Q: What does r2SCAN+rVV10 give for Na3TeF (space group Pm-3m)?
A: The κL along a at 300 K (BTE, r2SCAN) is 1.96 W/mK, the b-axis lattice thermal conductivity at 300 K from the Boltzmann transport equation with r2SCAN is 1.96 W/mK, the phonon thermal conductivity along the c axis at 300 K from r2SCAN Boltzmann transport calculations is 1.96 W/mK, the mean free path above which phonons carry half of the heat at 300 K (Boltzmann transport, r²SCAN) is 6.3 nm, the average lattice thermal conductivity κL at 300 K without isotope scattering (Boltzmann transport equation, r2SCAN) is 1.97 W/mK and the τ_4ph⁻¹/τ_tot⁻¹ for heat-carrying modes (r2SCAN-BTE, T = 300 K) is 17.4 %.

Task: estimate the r2SCANh result for BaCd2O3 (space group Imm2, #44).
Answer: calculated direct band gap 2.28 eV, calculated SOC-corrected band gap 1.56 eV, mass density 7.13 g/cc and ΔE vs. competing phases 19 meV atom⁻¹